{"formula": "SnInAu8Pd2", "sg": "No. 2", "xc": "GGA-PBEsol", "calculated band-gap energy [eV]": 0.00}
{"formula": "ordered Mg0.5Hg0.25Zn0.25S", "sg": "No. 156", "xc": "r²SCAN", "a-axis lattice constant [Å]": 3.995, "unit cell dimension c [Å]": 13.12, "mass density [g cm⁻³]": 4.055, "mean nearest-neighbor separation [Å]": 2.424, "shortest bond length from Hg to its first coordination sphere [Å]": 2.536, "d_max from Hg to its first coordination shell [Å]": 2.538}
{"formula": "CoAlCa2O5", "sg": "No. 1", "xc": "r²SCAN", "remark": "not the ground state", "enthalpy of formation [eV atom⁻¹]": -2.71}
{"formula": "Zr2CSi", "sg": "No. 194", "xc": "HSE12", "DOS within ~0.2 eV of E_F [states/eV per atom]": 0.253}
{"formula": "rock-salt HfC", "sg": "No. 225", "case": "+3% biaxial strain in the (111) plane", "xc": "WC", "wavenumber of the lowest-lying optical phonon at the Brillouin zone centre (negative if imaginary) [cm⁻¹]": 381.0}
{"formula": "Rh5W3", "sg": "No. 38", "xc": "GGA-PBEsol", "DOS within ~0.2 eV of E_F [states/eV per atom]": 0.790, "Voigt–Reuss–Hill shear modulus [GPa]": 164.3, "Hill-averaged Young's modulus [GPa]": 420.6, "Poisson's ratio (Hill)": 0.280, "longitudinal wave velocity of the polycrystalline aggregate [km s⁻¹]": 5.866, "aggregate shear-wave velocity V_S [km s⁻¹]": 3.243}
{"formula": "Mg3CuNi2", "sg": "No. 164", "xc": "r²SCAN", "calculated band-gap energy [eV]": 0.00}
{"formula": "MoLi2NaF6", "sg": "No. 148", "xc": "LC-ωPBE", "magnetization M [μ_B/atom]": 0.30}